Computed values

Crystal  Space group  System  Theory  Remark  Result
HfN (111) surface  Fm-3m, cubic  15.7 Å slab, relaxed in the 1×1 cell, cut between atomic planes 1.31 Å apart, with N outermost on one side and Hf on the other, on the side cut with Hf outermost, for the N atom 1.32 Å below the outermost atom  DFT-r2SCAN  r2SCAN probably overstates the clean faces' magnetism  vertical shift from the bulk lattice site (positive towards the vacuum) -0.01 Å; in-plane shift Δr∥ from the bulk lattice site 0.00 Å; partial charge from Bader analysis -1.97 e; minimum N-Hf distance 2.222 Å; site-resolved magnetic moment 0.00 μ_B
AlH(N(CH₃)₂)2 adsorbed on NiAl(100) terminated by aluminum  -  -  detailed balance with unit sticking on RPBE//rev-vdW-DF2  the same calculation in rev-vdW-DF2 missed its lab check on binding energies  lg(k_des/s⁻¹) at T = 200 °C -0.1; lg(k_des/s⁻¹) at T = 300 °C 3.4; lg(k_des/s⁻¹) at T = 400 °C 5.8
ferroelectric orthorhombic HfO₂  -  La-for-Hf substitution (La_Hf), charge 0, spin 1/2, about C1 symmetry, nucleus: Hf with 7 O at 2.02 to 2.25 Å, 2.1 Å from the atom with the most spin, mean of 2 alike  r2SCAN on HSE06 geometries  a lower, rearranged state exists; the electron may be partly the host's own; the isotropic part lacks core polarization  isotropic component of the ¹⁷⁷Hf hyperfine tensor -20.8 MHz; axial part (A∥ − A_iso)/2 of the ¹⁷⁷Hf hyperfine tensor -0.86 MHz
single Zr adatom on the clean (0001) surface of α-quartz SiO₂, reconstructed into siloxane bridges  -  -  r2SCAN+rVV10  this method missed its lab check on barriers; the search for paths was incomplete  hopping barrier along the easiest diffusion direction 0.132 eV; hopping diffusion barrier along the second easiest direction 0.155 eV
MgAl₂O₄ spinel  -  Ni interstitial (Niᵢ)  G0W0 from r2SCAN + r2SCAN relaxation energies  a lower state may be missing; less sure for a partly filled d or f shell; the host's gap may be too narrow; not converged with the cell's size; not checked against measurements  trap level Et − Ev (+/0) 6.01 eV
TaB₂  P6/mmm, hexagonal  vacancy-mediated migration of Ge, on Ta's site, paired with a vacancy of Ta  PBEsol on r2SCAN geometries  not checked against measurements  Eb(solute–vacancy), with Eb > 0 for attraction 0.04 eV
a Si dangling bond (backed by two Si and one O) near the interface of HfO2 on Si(001)  -  0.4 Å into the Si from interface 1, the upper (001) face of Si against HfO2, total charge 0, reaction: Si-F + H2O → Si-OH + HF  DFT-r2SCAN  one path at one site in one model; an end point may not be fully relaxed; not checked against measurements  reaction energy ΔEr (EFS − EIS) 0.67 eV
alpha-Al₂O₃  R-3c, rhombohedral  Si–H defect pair (Si_Al–Hᵢ), net spin 0 μB at charge +2 and 1 μB at charge +1  DD-r2SCAN  it has rearranged away from the named sites; one charge is never the lowest (negative U); the pair isn't bound at some charges; one vibration describes it poorly; from an extrapolated curve; such barriers missed their lab check, and real ones can be far lower  classical barrier to electron trapping by the defect in charge state +2, from configuration-coordinate curves 0.18 eV; ΔEb for e⁻ capture (Marcus), initial charge state +2 0.09 eV
interstitial O in amorphous InGaZnO4 (cooled at 270 K/ps)  -  -  DFT-r2SCAN  a learned potential made the glass; not checked against measurements; it may sooner change its charge at some sites; a lower hop is often missed  standard deviation over sites of the lowest single-hop barrier (charge -2, the spare oxide ion moves on) 0.30 eV
reaction SiBrCH₃* → SiCH₃* + Br* on Si-terminated ZrSi₂(021) (axes c < a < b)  -  -  optB88-vdW//rev-vdW-DF2  not checked against measurements  reaction energy with each species adsorbed separately -0.73 eV
antiferrodistortive SrTiO₃  -  H interstitial (Hᵢ), charge +1, C1 but nearly C2v symmetry, local vibrational mode: the 2nd highest of 2, a bend or wag of H across its bond to O  PBEsol at r2SCAN's lattice  the perfect host has unstable modes in r2SCAN  wave number within the harmonic approximation 967 1/cm
B3-type Zn₀.₆₇Mg₀.₃₃O:Al with cation-site occupancies of 4.17% Al and 2.08% compensating vacancies  -  stress-free, one quasi-random Zn29Mg16Al2O48 cell  r2SCAN+rVV10  -  effective number of nearest neighbors of Mg 4.0; mean bond length around Mg 1.958 Å; effective number of nearest neighbors of Zn 3.9; mean bond length around Zn 1.968 Å; effective number of nearest neighbors of Al 4.0; mean bond length around Al 1.782 Å
protolytic elimination of CH₄ from Ta(CH₃O)(CH₃)₂Cl₂ + CH₃OH to form Ta(CH₃O)₂(CH₃)Cl₂ in the gas phase  -  -  ωB97X-D3(BJ)  -  molar reaction entropy ΔrS at T = 298 K and p = 1 bar -34.7 J/(mol K); zero-point energy difference (products minus reactants) 0.2 kJ/mol
Rh(100) surface carrying 7.0 adsorbed fluorine atoms per nm², with no termination before adsorption  -  removal of one surface atom as Rh(g), 1.15 nm² cell  rev-vdW-DF2//r2SCAN+rVV10  not checked against measurements; an upper bound  energy required for removal at the least strongly held site found, any ligands being taken from the surface 6.79 eV
Br_S-doped cubic ZnS (F-43m) at 6.25% S-site occupancy (1.6×10^21 cm^-3)  -  periodic array of neutral dopants, at the undoped r2SCAN lattice, no spin-orbit coupling  LAK on r2SCAN geometries  the same calculation in HSE06 missed its lab check  computed host band gap change from the same number of free electrons alone (jellium countercharge, no dopant atoms) 0.001 eV
Sr-Ge co-doped wurtzite AlN with 8.33% Sr and 8.33% Ge on the cation sites  -  stress-free, one quasi-random Al40Sr4Ge4N48 cell, uniform polarization reversal through the layered hexagonal structure  DFT-PBEsol  not checked against measurements  polarisation switching barrier 273.3 meV per formula unit; ΔE between final and initial polarization states, E_final − E_initial, with dopants kept on their original sites 5.1 meV per formula unit; Ps = ΔP/2 along the c axis 129.5 μC/cm²
HfF₄ (100) surface  -  ligand transfer F* + SiCl4 → Cl* + SiFCl3, which hands Cl to a top Hf atom (originally bonded to 6 F; already with 1 Cl in place of as many F), 1.52 nm² cell  rev-vdW-DF2//r2SCAN+rVV10  not checked against measurements  pre-reaction adsorption energy, negative for a bound state -0.38 eV; net reaction energy including product desorption, relative to the separated reactants 0.13 eV; energy change from the separated reactants to the products as adsorbed, desorption not included -0.20 eV; desorption energy (E_des) of the gas-phase product 0.32 eV
SiF₃N(CH₃)₂* → SiF₂N(CH₃)₂* + F* on the Si/Ti-terminated C54-TiSi₂(131) surface (lattice parameters a < b < c)  -  -  rev-vdW-DF2  DFT didn't follow the whole path  Si–F distance in the transition state, breaking bond 1.65 Å; ν_imag of the transition state (magnitude, slab frozen) 73 1/cm; total net Bader charge of the adsorbed species in the TS geometry -0.32 e; ZPE correction to the forward barrier -0.03 eV
the reaction (CH3)3CNH2* + O* → CH3C(CH2)(CH3)NH2* + OH* on Mo(110) precovered with 10.7 O per nm²  -  1.12 nm² cell  RPBE//rev-vdW-DF2  the layer has a lower arrangement that the search missed; the layer rearranges into a higher form than its reference, and a lower one may exist  energy barrier measured from the isolated adsorbed reactants 1.85 eV; ETS(covered) − ETS(clean), both relative to the gas phase 0.73 eV
free-standing (111) slab of monoclinic (P21/c) ZrO₂ with 6 cation layers  -  bare, doped with 2 Al for Zr and 1 O vacancy per 49 Å² cell, dopants in the outermost cation layer  PBEsol on r2SCAN+rVV10 geometries  not checked against measurements  dopant solution energy with corundum Al2O3 and monoclinic ZrO₂ as reservoirs 0.684 eV per Al; change in E_vac(dopant side) − E_vac(far side) due to doping 0.25 eV
wurtzite ZnO  -  S–vacancy defect pair (S_O–V_O), net spin 1 μB at charge +1 and 0 μB at charge 0  DFT-HSE06  one charge is never the lowest (negative U)  trap level Et − Ev (+/0) 1.40 eV; trap depth Ec − Et (+/0) 1.15 eV
single Ag adatom at a type-A step edge (square microfacet) of Ru(0001)  -  -  transition-state theory on RPBE with PBEsol's prefactor  the same calculation in r2SCAN+rVV10 missed its lab check on barriers  single-path hop rate of a step-attached adatom along the step foot at 25 °C 4.3e+08 s⁻¹; single-path hop rate of a step-attached adatom along the step foot at 100 °C 2.5e+09 s⁻¹; single-path hop rate of a step-attached adatom along the step foot at 250 °C 1.9e+10 s⁻¹; single-path hop rate of a step-attached adatom along the step foot at 400 °C 5.9e+10 s⁻¹
ZrN  Fm-3m  Rh on N's site  optB86b-vdW on r2SCAN geometries  not checked against measurements  defect formation energy of dissolved Rh, chemical potentials set by bulk Rh and N₂ 5.90 eV
exit-channel complex of the protolysis PtF₆(g) + PH₃(g) → Pt(PH₂)F₅(g) + HF(g)  -  triplet  r2SCAN-D4//ωB97X-D3(BJ)  not checked against measurements; strong spin-orbit coupling is left out  H_rel (298 K, separated reactants as zero) -223.0 kJ/mol
vacancy-compensated Si-doped AlN in the layered hexagonal phase, kept flat, with 6.25% Si and 2.08% vacancies per cation site  -  clamped to the wurtzite phase's (0001) plane at -3% biaxial strain, one quasi-random Al44Si3N48 cell  HSE06 on r2SCAN+rVV10 geometries  not checked against measurements  valence-band edge referenced to that of the wurtzite film, with anion-site alignment -0.23 eV; anion-aligned CBM shift from the wurtzite film 0.37 eV
slab model of the orthorhombic Pca21 HfO₂ (100) surface (free-standing, 6 cation layers)  -  polar axis c, 1×2 cell, bare, doped with 1 Mg for Hf and 1 O vacancy per 51 Å² cell, dopants in the middle layers  r2SCAN+rVV10  not checked against measurements; the doped film is only metastable; includes a rearrangement of a face  Mg substitution energy, rocksalt MgO consumed and monoclinic HfO₂ produced 1.693 eV per Mg; magnitude of the dopant-induced change in the vacuum potential step across the slab 0.23 eV
SiH₃SiHSiH₃ on NiSi(111) (Ni/Si termination) precovered by N,N′-dimethylacetamidinate at 1.9 per nm²  -  1.54 nm² cell, Me-amd: N,N'-dimethylacetamidinate  rev-vdW-DF2  this method missed its lab check on clean surfaces; the layer rearranges into a higher form than its reference, and a lower one may exist; the search may have missed a lower arrangement of the layer  formation energy ΔEf with respect to gaseous SiH₄ and H₂ -0.99 eV
clean W(100)  -  one impact of a neutral 25 eV He atom, incident along the normal, on a line that passes 1.45 Å from W at the top and 1.70 Å from W at the top, slab at 0 K  r2SCAN molecular dynamics  one trajectory, not a mean  final kinetic energy of the scattered He atom 15.58 eV; percentage of initial kinetic energy retained by the reflected helium 62.3 %; outgoing angle of the reflected helium atom with respect to the surface normal 15 deg; angle through which the reflected He projectile is deflected from its original direction 165 deg
Pca2₁ Hf₀.₅Zr₀.₅O₂  -  (011) film at -3% biaxial strain, one quasi-random Hf16Zr16O64 cell, uniform polarization reversal with oxygen crossing the cation planes, through Pbcm  DFT-PBEsol  not checked against measurements; the band's highest image may be no saddle  polarisation switching barrier 130.5 meV per formula unit
amorphous Ga₂O₃ (a-Ga₂O₃)  -  Ga atom (with a share of the trapped electrons; neighbours O at 1.81, 1.85 and 2.02 Å; nearest metal Ga at 2.40 Å; 1.7 Å from the defect) at an O vacancy with one H 2.3 Å away (charge -1; as H on metal; the missing O was bonded to 3 Ga; the metals nearest to the vacant site are Ga at 1.0 Å, Ga at 1.7 Å, Ga at 3.0 Å, Ga at 3.5 Å and Ga at 3.6 Å)  LAK on r2SCAN geometries  such values missed their lab check; a learned potential made the glass; metals trap two of the electrons; includes a lasting rearrangement of the glass  ⁷¹Ga quadrupolar coupling constant C_Q 41.2 MHz; quadrupolar asymmetry parameter ηQ 0.28
amorphous InGaZnO_x (In/Ga/Zn molar ratio 2/1/2)  -  In atom (bonded to 5 O and 1 H; to 6 O without the defect; 1.97 Å from the defect) at an O vacancy holding one H (charge +1; as H on metal; the missing O was bonded to 2 In and 1 Zn; nearest metals In at 2.0 Å, Zn at 2.1 Å, In at 2.1 Å, Zn at 2.9 Å and Ga at 3.6 Å)  DFT-r2SCAN  such values missed their lab check, which had only other elements; a learned potential made the glass  ¹¹⁵In NQCC (C_Q) -40 MHz; quadrupolar asymmetry parameter ηQ 0.53
the second intermediate in the aqueous oxidation of the Si-Si bond of Si(OH)3-SiH2BH3⁻ (a cluster model of boron-doped silicon) by peracetic acid  -  3 further explicit waters, etchant at 1 mol/L, multistep oxidation; at this point: adduct  ωB97M-V/SMD//B3LYP-D4  -  Si-Si Wiberg bond order (bond to the leaving group) 0.88; IAO-derived charge of the silicon center 1.44 e; net atomic charge of the leaving Si from IAO population analysis 0.28 e